Computed values

compound & symmetry & system & functional & remark & principal component of A(¹⁷⁷Hf) with the smallest absolute value [MHz] & intermediate-magnitude principal value of the ¹⁷⁷Hf hyperfine tensor [MHz] & ¹⁷⁷Hf A-tensor eigenvalue of largest magnitude [MHz] \\
\hline
monoclinic HfO₂ & - & Mo replacing Hf (Mo_{Hf}), charge -1, spin 3/2, about C1 symmetry, nucleus: Hf with 7 O at 2.03 to 2.24 Å, 3.35 Å from the atom with the most spin & HSE06 & hardly checked against measurements for such a metal; the isotropic part lacks core polarization & 4.41 & 4.81 & 5.19 \\
hafnium zirconium oxide HfZrO₄ & Pc & O interstitial (Oᵢ), polar orthorhombic phase, Hf and Zr in alternate (001) planes, charge -1, spin 1/2, about C1 symmetry, nucleus: Hf with 8 O at 2.05 to 2.33 Å, 4.32 Å from the atom with the most spin & HSE06 & this charge is never the stable one; the isotropic part lacks core polarization & 5.22 & 5.32 & 16.7 \\